First-principles data

We ran HSE06 on r2SCAN geometries on an In atom (bonded to 5 O; to 6 O without the defect; 2.54 Å from the defect) at an O vacancy holding one H (charge +1; as H on metal; the missing O was bonded to 3 In and 1 Zn; nearest metals Zn at 1.8 Å, In at 2.2 Å, In at 2.3 Å, In at 2.5 Å and Zn at 3.0 Å) in InGaZnO₄ in the amorphous state (remark: such values missed their lab check, which had only other elements; a learned potential made the glass) and found that its quadrupole coupling C_Q of ¹¹⁵In is 200 MHz.